First-principles data

AcH2Br (No. 164) by r²SCAN+rVV10 -> computed band gap 3.23 eV
Cu2HgGe0.867Sn0.133S4 (No. 121), random mixed crystal by HSE06 -> computed band gap 1.03 eV